Calculations on monoclinic ordered AgTe₀.₅Se₀.₅S (space group #9) with r2SCAN and r2SCAN+rVV10 (remark: signs depend on the cell's orientation) yield an ions' part of the Pockels coefficient (r33) of 9.45 pm/V, an ions' part of the Pockels coefficient (r23) of 3.95 pm/V, an ions' part of the Pockels coefficient (r42) of 3.58 pm/V, an ions' part of the Pockels coefficient (r31) of -1.05 pm/V, an ions' part of the Pockels coefficient (r53) of -1.25 pm/V and an ions' part of the Pockels coefficient (r13) of 2.86 pm/V.
With DFT-r2SCAN, we obtain for monoclinic Ba₂Ga₂SiO₇ (space group #4) (remark: signs depend on the cell's orientation) an ions' part of the Pockels coefficient (r32) of 0.37 pm/V, an ions' part of the Pockels coefficient (r52) of 0.35 pm/V, an ions' part of the Pockels coefficient (r63) of 0.34 pm/V, an ions' part of the Pockels coefficient (r41) of -0.16 pm/V, an ions' part of the Pockels coefficient (r22) of -0.24 pm/V and an ions' part of the Pockels coefficient (r61) of 0.03 pm/V.
With DFT-r2SCAN, we obtain for YSiF7 (space group P21) (remark: signs depend on the cell's orientation) an ions' part of the Pockels coefficient (r12) of -0.69 pm/V, an ions' part of the Pockels coefficient (r32) of -0.46 pm/V, an ions' part of the Pockels coefficient (r52) of -0.35 pm/V, an ions' part of the Pockels coefficient (r61) of -0.33 pm/V, an ions' part of the Pockels coefficient (r43) of -0.27 pm/V and an ions' part of the Pockels coefficient (r63) of -0.10 pm/V.
Calculations on tetragonal As₂O₅ with DFT-r2SCAN (remark: signs depend on the cell's orientation) yield an ions' part of the Pockels coefficient (r41) of 0.42 pm/V.
With DFT-r2SCAN, we obtain for orthorhombic Ba₃Ti₂O₇ (space group #42) (remark: signs depend on the cell's orientation) an ions' part of the Pockels coefficient (r33) of -20.8 pm/V, an ions' part of the Pockels coefficient (r51) of -14.5 pm/V, an ions' part of the Pockels coefficient (r13) of -10.3 pm/V, an ions' part of the Pockels coefficient (r23) of -6.69 pm/V and an ions' part of the Pockels coefficient (r42) of -4.46 pm/V.
With r2SCAN and r2SCAN+rVV10, we obtain for DyAgTe2 (space group P-421m) (remark: signs depend on the cell's orientation) an ions' part of the Pockels coefficient (r41) of 1.03 pm/V and an ions' part of the Pockels coefficient (r63) of 0.19 pm/V.
Calculations on monoclinic KNdGeS₄ (space group #4) with r2SCAN and r2SCAN+rVV10 (remark: signs depend on the cell's orientation) yield an ions' part of the Pockels coefficient (r22) of -1.76 pm/V, an ions' part of the Pockels coefficient (r32) of 0.70 pm/V, an ions' part of the Pockels coefficient (r12) of 0.58 pm/V, an ions' part of the Pockels coefficient (r52) of -0.72 pm/V, an ions' part of the Pockels coefficient (r43) of 0.08 pm/V and an ions' part of the Pockels coefficient (r61) of -0.03 pm/V.
Calculations on orthorhombic HfP₂S₆ (space group #43) with r2SCAN and r2SCAN+rVV10 (remark: signs depend on the cell's orientation) yield an ions' part of the Pockels coefficient (r23) of 1.87 pm/V, an ions' part of the Pockels coefficient (r42) of 1.66 pm/V, an ions' part of the Pockels coefficient (r33) of -2.77 pm/V, an ions' part of the Pockels coefficient (r13) of 1.62 pm/V and an ions' part of the Pockels coefficient (r51) of 0.42 pm/V.